formula	symmetry	case	functional	remark	electron effective mass [m₀]	measured
AsCaISr	Pmm2, #25	+1% biaxial (001) strain at constant perpendicular cell length	DFT (r2SCAN)	-	0.31	-
Bi4Se3Te3	Pm, #6	-	PBE+D3(BJ)	doubtful: the k-points may have missed a band edge, or a crossing of bands	0.13	-
Li2Se4SnZn	I-4, #82	(001) plane strained biaxially by +2%	GLLB-SC	-	0.32	-
CFKO3Pb	P-6m2, #187	-	vdW-DF-cx	-	0.63	-
ScNiP	F-43m	-	mBJ	-	1.20	-
Se3TeW2	P3m1, #156	(0001) plane strained biaxially by +0.5%	optB88-vdW	-	0.49	-
Tl2As2SnS6	P-3	+1.5% uniaxial strain along [0001]	DFT (PBE)	-	0.55	-
CuGaCl4	Cmmm	at 8 GPa	DFT (PBEsol)	-	0.32	-
PbSnS2	-	sheet	RPBE	-	0.20	-
β-tridymite silica	P63/mmc, #194	(10-10) plane strained biaxially by +1.6%	DFT (r2SCAN)	-	0.60	SiO2 (amorphous): electron mass = 0.5 m_e (film, tunnelling effective mass, thermally grown thin oxide, Fowler-Nordheim tunnelling)
HfO9Sr3Zr2	P4/mmm, #123	-	revTPSS	-	0.50	-
Pd3Nb2S8	Pbam	-	DFT (r2SCAN)	doubtful	0.77	-